the aqueous oxidation of the Ge-Ge bond of GeH(OH)2-GeH3 (a cluster model of germanium) by H2O2 with HF, 3 further explicit waters, etchant at 1 mol/L, its parts already together, multistep oxidation by ωB97M-V/SMD//B3LYP-D4 (remark: this method missed its lab check; ωB97M-V's barriers for Ge and SiGe are far above those from measured etch rates) → gas-phase electronic contribution to ΔG‡ at 25 °C 21.6 kJ/mol, continuum solvation contribution to ΔG‡ at 25 °C 40.1 kJ/mol, zero-point vibrational energy (ZPVE) contribution to the Gibbs energy of activation at 25 °C 2.9 kJ/mol, thermal contribution to the activation enthalpy (excluding zero-point energy) at 25 °C 2.4 kJ/mol, entropic component of the activation free energy (−TΔS, 25 °C) 49.1 kJ/mol
hydrolytic Sn–N bond scission by H2O in aqueous solution (oxidised tin nitride surface modelled as a SnF3-NHSn(OH)3 cluster), +3 explicit H2O, pure H2O, hydrolysis by ωB97M-V/SMD//B3LYP-D4 (remark: this method missed its lab check; the metal has fewer neighbors than in many solids, so may react far more easily than its film; the metal may hold too few waters; ωB97M-V's barriers on metals are below measured ones; forms with a further bridge, which can be much lower, were left out) → gas-phase electronic contribution to ΔG‡ at 25 °C 55.9 kJ/mol, continuum solvation contribution to ΔG‡ at 25 °C 26.6 kJ/mol, zero-point vibrational energy (ZPVE) contribution to the Gibbs energy of activation at 25 °C 2.4 kJ/mol, thermal contribution to the activation enthalpy (excluding zero-point energy) at 25 °C 0.3 kJ/mol, entropic component of the activation free energy (−TΔS, 25 °C) -1.2 kJ/mol
H3O⁺-assisted cleavage of the Sc–O bond by HF in water for the Sc(OH)F(H2O)-OSc(OH)2(H2O) cluster model of Sc2O3, with 3 extra waters treated explicitly, 1 mol L⁻¹ preassembled etchant, metal first coordinates the incoming group by ωB97M-V/SMD//B3LYP-D4 (remark: this method missed its lab check; another path, with a much lower barrier, may be taken instead; the metal has fewer neighbors than in many solids, so may react far more easily than its film; the metal may hold too few waters; ωB97M-V's barriers on metals are below measured ones; forms with a further bridge, which can be much lower, were left out) → gas-phase electronic contribution to ΔG‡ at 25 °C 15.8 kJ/mol, continuum solvation contribution to ΔG‡ at 25 °C 38.5 kJ/mol, zero-point vibrational energy (ZPVE) contribution to the Gibbs energy of activation at 25 °C -8.5 kJ/mol, thermal contribution to the activation enthalpy (excluding zero-point energy) at 25 °C 1.5 kJ/mol, entropic component of the activation free energy (−TΔS, 25 °C) -3.3 kJ/mol
Si-Si cleavage reaction between F⁻(aq) and the Si(OH)3-SiF3 cluster model of silicon, associative pathway, 3 additional explicit waters, etchant concentration 1 mol/L by ωB97M-V/SMD//B3LYP-D4 (remark: this method missed its lab check) → gas-phase electronic contribution to ΔG‡ at 25 °C -168.0 kJ/mol, continuum solvation contribution to ΔG‡ at 25 °C 114.9 kJ/mol, zero-point vibrational energy (ZPVE) contribution to the Gibbs energy of activation at 25 °C 14.0 kJ/mol, thermal contribution to the activation enthalpy (excluding zero-point energy) at 25 °C -4.9 kJ/mol, entropic component of the activation free energy (−TΔS, 25 °C) 66.8 kJ/mol
the aqueous cleavage of the Sn-O bond of Sn(OH)-OSnOH (a cluster model of SnO) by OH⁻, 3 further explicit waters, etchant at 1 mol/L, hydrolysis by ωB97M-V/SMD//B3LYP-D4 (remark: this method missed its lab check; rough, as its top isn't a saddle; the metal has fewer neighbors than in many solids, so may react far more easily than its film; the metal may hold too few waters; ωB97M-V's barriers on metals are below measured ones; forms with a further bridge, which can be much lower, were left out) → gas-phase electronic contribution to ΔG‡ at 25 °C 60.6 kJ/mol, continuum solvation contribution to ΔG‡ at 25 °C -21.9 kJ/mol, zero-point vibrational energy (ZPVE) contribution to the Gibbs energy of activation at 25 °C -6.3 kJ/mol, thermal contribution to the activation enthalpy (excluding zero-point energy) at 25 °C 0.5 kJ/mol, entropic component of the activation free energy (−TΔS, 25 °C) -2.1 kJ/mol
the aqueous oxidation of the Si-Si bond of SiH2(SiH3)-SiH3 (a cluster model of silicon) by HO2⁻, 2 further explicit waters, etchant at 1 mol/L, multistep oxidation by ωB97M-V/SMD//B3LYP-D4 (remark: this method missed its lab check) → gas-phase electronic contribution to ΔG‡ at 25 °C -84.9 kJ/mol, continuum solvation contribution to ΔG‡ at 25 °C 83.2 kJ/mol, zero-point vibrational energy (ZPVE) contribution to the Gibbs energy of activation at 25 °C 7.6 kJ/mol, thermal contribution to the activation enthalpy (excluding zero-point energy) at 25 °C -1.2 kJ/mol, entropic component of the activation free energy (−TΔS, 25 °C) 53.0 kJ/mol
Al silicate Si-O scission by F⁻(aq) (cluster model SiF3-OAl(OH)2(H2O)), associative pathway, 3 additional explicit waters, etchant concentration 1 mol/L by ωB97M-V/SMD//B3LYP-D4 (remark: this method missed its lab check; the metal has fewer neighbors than in many solids, so may react far more easily than its film; the metal may hold too few waters; forms with a further bridge, which can be much lower, were left out) → gas-phase electronic contribution to ΔG‡ at 25 °C 1.8 kJ/mol, continuum solvation contribution to ΔG‡ at 25 °C 31.9 kJ/mol, zero-point vibrational energy (ZPVE) contribution to the Gibbs energy of activation at 25 °C -1.6 kJ/mol, thermal contribution to the activation enthalpy (excluding zero-point energy) at 25 °C -0.2 kJ/mol, entropic component of the activation free energy (−TΔS, 25 °C) -1.3 kJ/mol
aqueous cleavage of the Si-Ge bond of Si(OH)2-Ge on an edge of a ten-atom cage cut from silicon and capped with H, as on a (100) face, with Si elsewhere (a cluster model of SiGe) by HF2⁻, associative pathway, 3 additional explicit waters, etchant concentration 1 mol/L by ωB97M-V/SMD//B3LYP-D4 (remark: this method missed its lab check; ωB97M-V's barriers for Ge and SiGe are far above those from measured etch rates) → gas-phase electronic contribution to ΔG‡ at 25 °C -133.0 kJ/mol, continuum solvation contribution to ΔG‡ at 25 °C 105.1 kJ/mol, zero-point vibrational energy (ZPVE) contribution to the Gibbs energy of activation at 25 °C 11.1 kJ/mol, thermal contribution to the activation enthalpy (excluding zero-point energy) at 25 °C -1.0 kJ/mol, entropic component of the activation free energy (−TΔS, 25 °C) 56.9 kJ/mol
HF attack on a Si(NH2)3-NHBH2 cluster representing SiBN with Si–N bond rupture in aqueous medium, associative pathway, 3 additional explicit waters, etchant concentration 1 mol/L by ωB97M-V/SMD//B3LYP-D4 (remark: this method missed its lab check; probably overstates the barrier, as another protonated group would leave first; ωB97M-V's Si-N barriers are far below those from measured etch rates) → gas-phase electronic contribution to ΔG‡ at 25 °C 105.2 kJ/mol, continuum solvation contribution to ΔG‡ at 25 °C 1.2 kJ/mol, zero-point vibrational energy (ZPVE) contribution to the Gibbs energy of activation at 25 °C -13.3 kJ/mol, thermal contribution to the activation enthalpy (excluding zero-point energy) at 25 °C -0.5 kJ/mol, entropic component of the activation free energy (−TΔS, 25 °C) 0.8 kJ/mol
aqueous cleavage of the Si-O bond of Si(OH)3-OH by water (helped by NH4⁺), associative pathway, 3 additional explicit waters, etchant concentration 1 mol/L by ωB97M-V/SMD//B3LYP-D4 (remark: this method missed its lab check) → gas-phase electronic contribution to ΔG‡ at 25 °C 1.7 kJ/mol, continuum solvation contribution to ΔG‡ at 25 °C 11.9 kJ/mol, zero-point vibrational energy (ZPVE) contribution to the Gibbs energy of activation at 25 °C 18.4 kJ/mol, thermal contribution to the activation enthalpy (excluding zero-point energy) at 25 °C -7.0 kJ/mol, entropic component of the activation free energy (−TΔS, 25 °C) 66.1 kJ/mol
H3O⁺-assisted cleavage of the Si–O bond by H3PO4 in water for the SiF3-OSiH3 cluster model of SiO2, 3 more waters included explicitly, 1 mol dm⁻³ etchant with its components already associated, proceeds associatively by ωB97M-V/SMD//B3LYP-D4 (remark: this method missed its lab check; rough, as its top isn't a saddle) → gas-phase electronic contribution to ΔG‡ at 25 °C 20.7 kJ/mol, continuum solvation contribution to ΔG‡ at 25 °C -24.5 kJ/mol, zero-point vibrational energy (ZPVE) contribution to the Gibbs energy of activation at 25 °C 8.4 kJ/mol, thermal contribution to the activation enthalpy (excluding zero-point energy) at 25 °C 0.4 kJ/mol, entropic component of the activation free energy (−TΔS, 25 °C) 55.8 kJ/mol
the aqueous cleavage of the Si-O bond of SiH2(SiH3)-OH (a cluster model of silicon) by OH⁻, 3 further explicit waters, etchant at 1 mol/L, associative path by ωB97M-V/SMD//B3LYP-D4 (remark: this method missed its lab check) → gas-phase electronic contribution to ΔG‡ at 25 °C 36.5 kJ/mol, continuum solvation contribution to ΔG‡ at 25 °C 8.0 kJ/mol, zero-point vibrational energy (ZPVE) contribution to the Gibbs energy of activation at 25 °C -1.5 kJ/mol, thermal contribution to the activation enthalpy (excluding zero-point energy) at 25 °C -5.1 kJ/mol, entropic component of the activation free energy (−TΔS, 25 °C) 12.5 kJ/mol
H3PO4 attack on a Si(OH)3-OSi(OH)3 cluster representing SiO2 with Si–O bond rupture in aqueous medium, microsolvated with 1 extra H2O, 1 mol·L⁻¹ etchant, associative (via adduct) by ωB97M-V/SMD//B3LYP-D4 (remark: this method missed its lab check) → gas-phase electronic contribution to ΔG‡ at 25 °C 170.6 kJ/mol, continuum solvation contribution to ΔG‡ at 25 °C -88.7 kJ/mol, zero-point vibrational energy (ZPVE) contribution to the Gibbs energy of activation at 25 °C -6.9 kJ/mol, thermal contribution to the activation enthalpy (excluding zero-point energy) at 25 °C -1.8 kJ/mol, entropic component of the activation free energy (−TΔS, 25 °C) 3.4 kJ/mol
Si–N bond hydrolysis of the Si₃N₄ cluster model SiF3–N(SiH3)2 in water, assisted by CH₃COOH, associative pathway, 3 additional explicit waters, etchant concentration 1 mol/L by ωB97M-V/SMD//B3LYP-D4 (remark: this method missed its lab check; ωB97M-V's Si-N barriers are far below those from measured etch rates) → gas-phase electronic contribution to ΔG‡ at 25 °C -19.1 kJ/mol, continuum solvation contribution to ΔG‡ at 25 °C -14.0 kJ/mol, zero-point vibrational energy (ZPVE) contribution to the Gibbs energy of activation at 25 °C 9.2 kJ/mol, thermal contribution to the activation enthalpy (excluding zero-point energy) at 25 °C -1.2 kJ/mol, entropic component of the activation free energy (−TΔS, 25 °C) 60.0 kJ/mol
the aqueous cleavage of the Ga-O bond of Ga(OH)2(H2O)-OIn(OH)2(H2O) (a cluster model of an oxide of In, Ga, Zn or Sn, such as IGZO or ITO) by H2O2 (keeping its O-O bond), 3 further explicit waters, etchant at 1 mol/L, a path on which the metal first binds the new group by ωB97M-V/SMD//B3LYP-D4 (remark: this method missed its lab check; the metal has fewer neighbors than in many solids, so may react far more easily than its film; the metal may hold too few waters; ωB97M-V's barriers on metals are below measured ones; forms with a further bridge, which can be much lower, were left out) → gas-phase electronic contribution to ΔG‡ at 25 °C 133.1 kJ/mol, continuum solvation contribution to ΔG‡ at 25 °C -87.0 kJ/mol, zero-point vibrational energy (ZPVE) contribution to the Gibbs energy of activation at 25 °C -6.8 kJ/mol, thermal contribution to the activation enthalpy (excluding zero-point energy) at 25 °C 1.6 kJ/mol, entropic component of the activation free energy (−TΔS, 25 °C) -1.8 kJ/mol
aqueous hydrolysis of the Si–O bond in the Ti silicate model cluster SiF3-OTi(OH)3 with the assistance of H3PO4, associative pathway, 3 additional explicit waters, etchant concentration 1 mol/L by ωB97M-V/SMD//B3LYP-D4 (remark: this method missed its lab check; the metal has fewer neighbors than in many solids, so may react far more easily than its film; the metal may hold too few waters; forms with a further bridge, which can be much lower, were left out) → gas-phase electronic contribution to ΔG‡ at 25 °C 93.6 kJ/mol, continuum solvation contribution to ΔG‡ at 25 °C -45.4 kJ/mol, zero-point vibrational energy (ZPVE) contribution to the Gibbs energy of activation at 25 °C 0.1 kJ/mol, thermal contribution to the activation enthalpy (excluding zero-point energy) at 25 °C -4.9 kJ/mol, entropic component of the activation free energy (−TΔS, 25 °C) 10.5 kJ/mol
the aqueous cleavage of the Si-N bond of Si(NHSiH3)(NH2)2-NHSiH3 (a cluster model of silicon nitride) by water (helped by NH3), 3 further explicit waters, etchant at 1 mol/L, associative path by ωB97M-V/SMD//B3LYP-D4 (remark: this method missed its lab check; ωB97M-V's Si-N barriers are far below those from measured etch rates) → gas-phase electronic contribution to ΔG‡ at 25 °C 3.9 kJ/mol, continuum solvation contribution to ΔG‡ at 25 °C -1.3 kJ/mol, zero-point vibrational energy (ZPVE) contribution to the Gibbs energy of activation at 25 °C 7.8 kJ/mol, thermal contribution to the activation enthalpy (excluding zero-point energy) at 25 °C -4.6 kJ/mol, entropic component of the activation free energy (−TΔS, 25 °C) 64.0 kJ/mol
Si-Si cleavage reaction between F⁻(aq) and the Si(SiH3)(OH)2-SiH3 cluster model of silicon, 1 M etchant, no further explicit water, associative path by ωB97M-V/SMD//B3LYP-D4 (remark: this method missed its lab check; with so few waters the barrier may be far off) → gas-phase electronic contribution to ΔG‡ at 25 °C -39.6 kJ/mol, continuum solvation contribution to ΔG‡ at 25 °C 42.7 kJ/mol, zero-point vibrational energy (ZPVE) contribution to the Gibbs energy of activation at 25 °C 6.9 kJ/mol, thermal contribution to the activation enthalpy (excluding zero-point energy) at 25 °C -2.8 kJ/mol, entropic component of the activation free energy (−TΔS, 25 °C) 7.3 kJ/mol
aqueous cleavage of the Si-O bond of Si(OH)2-O in the ring Si(OH)2O(SiH2O)3 (a cluster model of SiO2) by HF2⁻ with NH4⁺, 3 more waters included explicitly, 1 mol dm⁻³ etchant with its components already associated, proceeds associatively by ωB97M-V/SMD//B3LYP-D4 (remark: this method missed its lab check) → gas-phase electronic contribution to ΔG‡ at 25 °C -40.2 kJ/mol, continuum solvation contribution to ΔG‡ at 25 °C 5.1 kJ/mol, zero-point vibrational energy (ZPVE) contribution to the Gibbs energy of activation at 25 °C 15.7 kJ/mol, thermal contribution to the activation enthalpy (excluding zero-point energy) at 25 °C -3.9 kJ/mol, entropic component of the activation free energy (−TΔS, 25 °C) 66.6 kJ/mol
aqueous cleavage of the Si-Si bond of Si(NH2)3-SiH3 (a cluster model of silicon-rich nitride) by F⁻, associative pathway, 3 additional explicit waters, etchant concentration 1 mol/L by ωB97M-V/SMD//B3LYP-D4 (remark: this method missed its lab check) → gas-phase electronic contribution to ΔG‡ at 25 °C -70.2 kJ/mol, continuum solvation contribution to ΔG‡ at 25 °C 52.6 kJ/mol, zero-point vibrational energy (ZPVE) contribution to the Gibbs energy of activation at 25 °C 16.0 kJ/mol, thermal contribution to the activation enthalpy (excluding zero-point energy) at 25 °C -5.9 kJ/mol, entropic component of the activation free energy (−TΔS, 25 °C) 67.0 kJ/mol
breaking of the silicon-silicon bond in SiH(SiH3)2-SiH3 (a molecular model of silicon) by the OH⁻ ion in water, 1 M etchant, no further explicit water, associative path by ωB97M-V/SMD//B3LYP-D4 (remark: this method missed its lab check; with so few waters the barrier may be far off) → gas-phase electronic contribution to ΔG‡ at 25 °C -128.5 kJ/mol, continuum solvation contribution to ΔG‡ at 25 °C 123.6 kJ/mol, zero-point vibrational energy (ZPVE) contribution to the Gibbs energy of activation at 25 °C 5.9 kJ/mol, thermal contribution to the activation enthalpy (excluding zero-point energy) at 25 °C -1.1 kJ/mol, entropic component of the activation free energy (−TΔS, 25 °C) 30.4 kJ/mol
aqueous-phase hydrolysis of the W-O linkage by water in the WO2(OH)-OWO2OH cluster representing WO3, +6 explicit H2O, pure H2O, hydrolysis by ωB97M-V/SMD//B3LYP-D4 (remark: this method missed its lab check; the metal has fewer neighbors than in many solids, so may react far more easily than its film; the metal may hold too few waters; ωB97M-V's barriers on metals are below measured ones; forms with a further bridge, which can be much lower, were left out) → gas-phase electronic contribution to ΔG‡ at 25 °C 73.6 kJ/mol, continuum solvation contribution to ΔG‡ at 25 °C -19.7 kJ/mol, zero-point vibrational energy (ZPVE) contribution to the Gibbs energy of activation at 25 °C -3.1 kJ/mol, thermal contribution to the activation enthalpy (excluding zero-point energy) at 25 °C -2.7 kJ/mol, entropic component of the activation free energy (−TΔS, 25 °C) 4.0 kJ/mol
the aqueous cleavage of the Si-O bond of Si(OH)2F-OSiH3 (a cluster model of SiO2) by H3PO4, 4 further explicit waters, etchant at 1 mol/L, associative path by ωB97M-V/SMD//B3LYP-D4 (remark: this method missed its lab check) → gas-phase electronic contribution to ΔG‡ at 25 °C -34.2 kJ/mol, continuum solvation contribution to ΔG‡ at 25 °C 27.4 kJ/mol, zero-point vibrational energy (ZPVE) contribution to the Gibbs energy of activation at 25 °C 10.8 kJ/mol, thermal contribution to the activation enthalpy (excluding zero-point energy) at 25 °C -3.7 kJ/mol, entropic component of the activation free energy (−TΔS, 25 °C) 63.4 kJ/mol
acid hydrolysis of the Sn–O bond in the SnO cluster model Sn(OH)-OSnOH by aqueous H3O⁺, 3 more waters included explicitly, 1 mol dm⁻³ etchant, proceeds by hydrolysis by ωB97M-V/SMD//B3LYP-D4 (remark: this method missed its lab check; rough, as its top isn't a saddle; the metal has fewer neighbors than in many solids, so may react far more easily than its film; the metal may hold too few waters; ωB97M-V's barriers on metals are below measured ones; forms with a further bridge, which can be much lower, were left out) → gas-phase electronic contribution to ΔG‡ at 25 °C 63.5 kJ/mol, continuum solvation contribution to ΔG‡ at 25 °C -17.9 kJ/mol, zero-point vibrational energy (ZPVE) contribution to the Gibbs energy of activation at 25 °C -6.2 kJ/mol, thermal contribution to the activation enthalpy (excluding zero-point energy) at 25 °C -0.1 kJ/mol, entropic component of the activation free energy (−TΔS, 25 °C) -1.0 kJ/mol